Computed values

SnMg7ScCa (space group Cmcm) / r²SCAN / modulus of elasticity in shear 24 GPa / modulus of elasticity in tension 61 GPa
RaGe4O9 (space group Pna2_1) / HSE / calculated bandgap energy 4.91 eV
Ta3HfIn3Ba5O18 (space group C2/m), neutral indium vacancy defect (VIn) / r2SCANh / total magnetic moment change ΔM upon vacancy formation 1 μB
Cu2CdGeTeSe3 (space group Cm) / r2SCAN+rVV10 / ΔE_f -0.34 eV/atom
Al3YN4(0 1 0) surface (space group Cm) / r2SCAN+rVV10 / ionization potential 4.24 eV
OsReV2TaHf (space group Cm) / r²SCAN / ΔE_f -0.41 eV/atom
Pt2Ru5Zr4Hf2 (space group P4/m) / r²SCAN (remark: the magnetic order is undecided) / magnetic moment per atom 0.00 Bohr magnetons per atom
Zr3Si2 (space group P4/mbm), (100) surface / r²SCAN / vacuum work function 3.63 eV
Ba2CdAs2 (space group Pnma) / r²SCAN / density 5.35 g/cm^3 / energy above the convex hull of competing phases 10 meV per atom / E_coh 3.33 eV/atom
Sn4TeS3 (space group Pm) / r2SCAN+rVV10 / density 5.42 g/cm^3 / energy above the convex hull of competing phases 32 meV per atom / E_coh 3.63 eV/atom
CeGe7O16 (space group P1) / r²SCAN / ΔE_f -1.92 eV/atom
TiCu3LiTe4 (space group P-43m) / a search for surface states (r2SCAN) / calculated E_g(surface) 1.16 eV